## Fe₄Rh₃Pd₂ (C2/m)
r2SCAN meta-GGA results
NN Fe–Rh separation: 2.48 angstrom
smallest iron–iron separation d_min: 2.50 angstrom
NN Fe–Pd separation: 2.59 angstrom

## NdGeSi (Imma)
r2SCAN meta-GGA results
smallest silicon–silicon separation d_min: 2.37 angstrom
NN Ge–Si separation: 2.50 angstrom
NN Nd–Ge separation: 3.17 angstrom

## MnFe₂Ni₉ (P4/mmm)
r2SCAN meta-GGA results
NN Fe–Ni separation: 2.46 angstrom
smallest nickel–nickel separation d_min: 2.48 angstrom
NN Mn–Ni separation: 2.49 angstrom

## Ti₂V₂In (I4/mmm)
r2SCAN meta-GGA results
smallest vanadium–vanadium separation d_min: 2.66 angstrom
NN Ti–V separation: 2.72 angstrom
NN Ti–In separation: 2.95 angstrom

## ReGaGe (I4mm)
r2SCAN meta-GGA results
NN Re–Ge separation: 2.64 angstrom
NN Ga–Ge separation: 2.66 angstrom

## TlMo₃Te₃ (P6₃/m)
r2SCAN+rVV10 results
smallest molybdenum–molybdenum separation d_min: 2.63 angstrom
NN Mo–Te separation: 2.82 angstrom
NN Tl–Te separation: 3.56 angstrom

## TlPbInCl₆ (P312)
r2SCAN+rVV10 results
NN In–Cl separation: 2.53 angstrom
NN Pb–Cl separation: 2.89 angstrom
NN Tl–Cl separation: 3.16 angstrom

## Ca₁₁Pd₄In₉ (Cmmm)
r2SCAN meta-GGA results
NN Ca–Pd separation: 2.91 angstrom
NN Pd–In separation: 3.00 angstrom
smallest indium–indium separation d_min: 3.03 angstrom
NN Ca–In separation: 3.24 angstrom

## VFeRuGe (F4̄3m)
r2SCAN meta-GGA results
NN Fe–Ge separation: 2.56 angstrom
NN V–Ru separation: 2.56 angstrom

## C16H18 (P21/c)
r2SCAN+rVV10 results
NN C–H separation: 1.08 angstrom
smallest carbon–carbon separation d_min: 1.39 angstrom

## Li₂AcPuO₆ (R3̄)
r2SCAN+U results
NN Li–O separation: 1.96 angstrom
NN Pu–O separation: 2.00 angstrom
NN Ac–O separation: 2.51 angstrom

## ordered Ba₂.₅Ca₀.₅Au₂ (C2/m)
r2SCAN meta-GGA results
NN Ca–Au separation: 3.15 angstrom
NN Ba–Au separation: 3.18 angstrom

## Ca₆Ir₅Al₇ (P6₃/mcm)
r2SCAN meta-GGA results
NN Ir–Al separation: 2.61 angstrom
NN Ca–Ir separation: 3.00 angstrom

## Ce₂VO₂Se₂ (C2/m)
r2SCAN meta-GGA results
NN V–O separation: 2.08 angstrom
NN Ce–O separation: 2.29 angstrom
NN V–Se separation: 2.72 angstrom

## Na3BiV2O8 (P21/c)
r2SCAN meta-GGA results
NN V–O separation: 1.66 angstrom
NN Na–O separation: 2.30 angstrom
NN Bi–O separation: 2.33 angstrom

## ordered Rb₀.₅Na₁.₅CuP (Pm)
r2SCAN meta-GGA results
NN Cu–P separation: 2.22 angstrom
NN Na–P separation: 2.98 angstrom
smallest sodium–sodium separation d_min: 3.06 angstrom
NN Rb–Na separation: 3.23 angstrom

## C8H20N2O2S (C2/c)
r2SCAN+rVV10 results
NN H–N separation: 1.02 angstrom
NN C–H separation: 1.09 angstrom
NN O–S separation: 1.44 angstrom

## ScNb2Fe9 (R-3m)
r2SCAN meta-GGA results
smallest iron–iron separation d_min: 2.40 angstrom
NN Nb–Fe separation: 2.80 angstrom
NN Sc–Fe separation: 2.82 angstrom

## PtGa₂I₄Br₄ (C2/m)
r2SCAN+rVV10 results
NN Ga–Br separation: 2.29 angstrom
NN Pt–I separation: 2.61 angstrom

## Ti₂MoAl₂ (C2/m)
r2SCAN meta-GGA results
NN Mo–Al separation: 2.61 angstrom
NN Ti–Mo separation: 2.66 angstrom

## Fe(SO4)2 (P1)
r2SCAN+U results
NN S–O separation: 1.43 angstrom
NN Fe–O separation: 1.93 angstrom

## Ni3PdGe4 (Pm)
r2SCAN meta-GGA results
NN Ni–Ge separation: 2.30 angstrom
NN Pd–Ge separation: 2.42 angstrom

## Pd₇Cu₄In (P1̄)
r2SCAN meta-GGA results
NN Pd–Cu separation: 2.60 angstrom
smallest palladium–palladium separation d_min: 2.66 angstrom
NN Pd–In separation: 2.70 angstrom

## Ra₂OI₂ (Ibam)
r2SCAN+rVV10 results
NN Ra–O separation: 2.59 angstrom
NN Ra–I separation: 3.68 angstrom